ordered MgSi0.5Ge0.5O3 (C2/m); DFT-PBEsol; electron effective mass: 0.35 m_e
Cs2BaMg2S4 (C2/m); DFT (LDA); electron effective mass: 0.31 m_e
ordered Mg0.2Cd0.8S0.4Se0.6 (R3m); r2SCAN+D4; electron effective mass: 0.14 m_e
CsK2OCl (P4/mbm); v2-sregTM; electron effective mass: 0.39 m_e
SrCaGaSbO6 (I-4); r2SCAN+D3(BJ); electron effective mass: 0.34 m_e
KAgGeCl6 (F-43m); r2SCAN+rVV10; electron effective mass: 0.50 m_e
ZnBi2ZrO6 (R3); r2SCAN+D3(BJ)-ATM; electron effective mass: 0.67 m_e
Cd2Pb3S3Se2 (Imm2); DFT-HSE06; electron effective mass: 0.70 m_e
ZnPb3S3Se (R3m); r2SCAN+rVV10+SOC (remark: doubtful: the gap is so narrow that the bands may be inverted); electron effective mass: 0.32 m_e
ordered Sr0.5Ca0.5MoO4 (I-4); SG4; electron effective mass: 2.65 m_e
ordered Hf0.5Zr0.5GeO4 (Cm); rev-vdW-DF2; electron effective mass: 0.61 m_e
InGaMgO4 (Imma); DFT-PBEsol; electron effective mass: 0.26 m_e
Rb2SnTeO6 (R3); TASK; electron effective mass: 0.62 m_e
BaSrSbI (R3m); HISS; electron effective mass: 0.40 m_e
ordered Zr0.5Ti1.5N2O (Cm); DFT-PBEsol (remark: doubtful); electron effective mass: 0.70 m_e
BaAsBS4 (C2/m); DFT-r2SCAN; electron effective mass: 0.70 m_e
Sr2AgSb (R-3m); rMS-RPBEl (remark: doubtful: the gap is so narrow that the bands may be inverted); electron effective mass: 0.15 m_e
ordered CdS0.25Se0.5Te0.25 (P-4m2); DFT-PBEsol; electron effective mass: 0.05 m_e
Cd2HgSSe2 (P3m1); DFT-HSE06; electron effective mass: 0.08 m_e
KTlSe3 (Cmc2_1); OFR2; electron effective mass: 0.25 m_e
RbRhO2 (R-3m); DFT-r2SCAN (remark: doubtful); electron effective mass: 1.82 m_e
ordered Mg0.5Cd0.25Zn0.25Se (Cm); BLYP+D3; electron effective mass: 0.15 m_e
ordered Ga0.8Al0.2Sb (Imm2); DFT-PBEsol (remark: doubtful: the gap is so narrow that the bands may be inverted); electron effective mass: 0.02 m_e
LiCu2VSe2S2 (P2); DFT-r2SCAN (remark: doubtful); electron effective mass: 2.83 m_e
ordered MgSe0.5Te0.5 (P4/mmm); MS2; electron effective mass: 0.25 m_e
MnMg3Se4 (P-42m); DFT-r2SCAN; electron effective mass: 0.30 m_e
Hf2Zr2S3Se5 (P3m1); DFT (LDA) (remark: doubtful: the gap is so narrow that the bands may be inverted); electron effective mass: 0.46 m_e
InAlSe3 (C2/m); DFT (LDA); electron effective mass: 0.14 m_e
Sc4S3O4 (Amm2); DFT-HSE06 (remark: doubtful); electron effective mass: 0.32 m_e
KBa2SbO (P4/mmm); DFT-PBEsol (remark: doubtful: the gap is so narrow that the bands may be inverted); electron effective mass: 0.08 m_e
RbNa2AgSO (Pmn2_1); DFT-HSE06; electron effective mass: 0.58 m_e
CsLi2RhCl6 (R-3); DFT-r2SCAN (remark: doubtful); electron effective mass: 3.06 m_e